Simulation summary

formula & system & theory & remark & adsorption energy ΔE$_{ads}$ (exothermic negative) [eV] \\
\hline
Si2Cl6 adsorbed on Si-terminated C54-TiSi2(111) precovered with 3.3 (Cp) per nm² & 1.82 nm² cell & rev-vdW-DF2 & this method missed its lab check on clean surfaces & -0.56 \\